Simulation summary

DFT (r2SCAN) run on GeIn₂La (space group P4mm) finished: ε_1 at 633 nm = 4.1, dielectric loss factor ε″ at 633 nm wavelength = 27
DFT (r2SCAN) run on AuCu₃Ga₄La₂ (space group P-4m2) finished: ε_1 at 633 nm = -5.9, dielectric loss factor ε″ at 633 nm wavelength = 17
DFT (r2SCAN) run on Au₅La₄Pt₂ (space group P2/m) finished: ε_1 at 633 nm = -1.2, dielectric loss factor ε″ at 633 nm wavelength = 12
DFT (r2SCAN) run on Hf₂RuSi₂ (space group C2/m) finished: ε_1 at 633 nm = 8.3, dielectric loss factor ε″ at 633 nm wavelength = 20